Calculated properties

DFT-LDA gives NbRhPtZn (space group I-4m2) a heat of formation of -0.56 eV/atom.
DFT-LDA predicts that Au2CdSiSe4 (space group No. 121) has a heat of formation of -0.18 eV/atom.
DFT (PBEsol) gives Rh2InSn (space group No. 123) a heat of formation of -0.40 eV/atom.
PET-OMat-S (machine-learned potential) predicts that InGa2Al2N5 (space group R3m) has a heat of formation of -0.71 eV/atom.
HSE06 hybrid DFT gives grossite (CaAl4O7) a heat of formation of -3.17 eV/atom. In the lab, CaAl4O7 (C2/c) shows a formation enthalpy of -950.7 kcal/mol (298 K).
r2SCAN meta-GGA gives SrPb2SnO (space group No. 123) a heat of formation of -0.87 eV/atom.
PBEsol+D3 gives NaSr2LaS4 (space group P2/m) a heat of formation of -2.23 eV/atom.
DFT (PBEsol) gives Ta4CoCuAl4 (space group No. 38) a heat of formation of -0.23 eV/atom.
HSE06 hybrid DFT gives HfTi2Ga (space group No. 123) a heat of formation of -0.26 eV/atom.
r2SCAN meta-GGA predicts that NbNi2 (space group P6/mmm) has a heat of formation of -0.12 eV/atom.
SevenNet-l3i5 (machine-learned potential) predicts that ZrNiSi (space group No. 74) has a heat of formation of -0.75 eV/atom.
SG4 gives Pb3CdSnTe5 (space group R3m) a heat of formation of -0.32 eV/atom.
HSE06 hybrid DFT gives Sc2Hf2O7 (space group No. 12) a heat of formation of -3.54 eV/atom.
DFT-LDA gives RhPdAs (space group No. 129) a heat of formation of -0.45 eV/atom.
rev-vdW-DF2 predicts that Sr2AuGe (space group No. 38) has a heat of formation of -0.64 eV/atom.
MACE-MPA-0 (machine-learned potential) predicts that AlZrCN (space group R3m) has a heat of formation of -0.77 eV/atom.